Calculated properties

In-Zn-O in the amorphous phase (In:Zn at. ratio 1:2), Zn atom (bonded to 5 O; 3.61 Å from the defect) at an O vacancy holding two H (charge +2; as one H on metal and a hydroxyl; the missing O was bonded to 2 In and 2 Zn; nearest metals Zn at 1.9 Å, In at 2.0 Å, In at 2.3 Å, Zn at 3.0 Å and Zn at 3.5 Å) by HSE06 on r²SCAN geometries (remark: such values missed their lab check; a learned potential made the glass) => ⁶⁷Zn quadrupolar coupling constant C_Q -18.5 MHz
pseudomorphic Pd/Cu(110), 2-ML overlayer by r²SCAN+rVV10 => work function (WF) 5.03 eV, shortest distance between the first layer and substrate Cu atoms 2.57 Å, Bader charge per atom in the first layer -0.16 e, magnitude of the Hirshfeld spin population N↑ − N↓ per atom in the top layer 0.00 μB, first moment of the top layer's d-projected DOS relative to EF -1.81 eV
NbOF4(OH)²⁻ ion in water solution, octahedral, S = 0 by ωB97M-V/SMD//B3LYP-D4 with no outer waters => Nb–F Wiberg bond index (min) 0.38, greatest Wiberg index W(Nb–F) 0.56, Wiberg index of the niobium–oxo bond 1.67, WBI(Nb–OH) 0.75
methylated amorphous SiO2 (a model of SiOCH), with 2.8 Si-CH3 and 1.4 OH per nm², reaction O-H* + SnCl4 → O-SnCl3* + HCl, 1.45 nm² cell, gas at 10 Pa by transition-state theory on rev-vdW-DF2//r²SCAN+rVV10 (remark: this method missed its lab check on sticking probabilities; one patch of a glass that a learned potential made; the slab may have a lower form) => log10 of the net rate per site in s⁻¹ at 150 °C, for this reaction in the absence of competing ones -3.1, log10 of the net rate per site in s⁻¹ at 250 °C, for this reaction in the absence of competing ones -2.6, log10 of the net rate per site in s⁻¹ at 350 °C, for this reaction in the absence of competing ones -2.2, log10 of the net rate per site in s⁻¹ at 450 °C, for this reaction in the absence of competing ones -2.0
the reaction CHCHCHCHC* → CCHCHCHC* + H* on Ru(10-11) by optB88-vdW//rev-vdW-DF2 (remark: the same calculation in rev-vdW-DF2 missed its lab check) => activation energy (Ea) relative to the adsorbed reactant state 0.38 eV
ZnInGaO4 [R3m], Fe at an interstitial site by DD-RSH-CAM (remark: this charge state isn't settled) => dNN(Fe–O) at q = +2 2.01 Å
3C-SiC [F-43m], Ta substituting for C, charge state +3, off-site Ta (interstitial–vacancy-like), free-carrier scattering neglected, defect concentration 1×10²⁰ cm⁻³ by HSE06 (partly with r²SCAN force constants) + T-matrix and Boltzmann transport (remark: the same calculation in r2SCAN missed its lab check on dopants that give free carriers; the defect's scattering is probably a little low; may not be converged in the phonon mesh) => κ_lat at 300 K with the defect modeled as a pure force-constant perturbation 194 W m⁻¹ K⁻¹
amorphous HfO2 with 6.7 OH/nm², reaction O-H* + Hf(MeCp)2Me(OMe) → O-Hf(MeCp)2Me* + MeOH (Hf(MeCp)2Me(OMe) = methoxo(methyl)bis(methylcyclopentadienyl)hafnium), surface cell area 1.19 nm² by optB88-vdW//r²SCAN+rVV10 (remark: not checked against measurements; one patch of a glass that a learned potential made) => ΔE, separated reactants → adsorbed products -0.87 eV, ΔE, separated reactants → separated products -0.16 eV, reaction energy from the separated reactants to the separated products, with the surface annealed -0.79 eV, gaseous product desorption energy 0.71 eV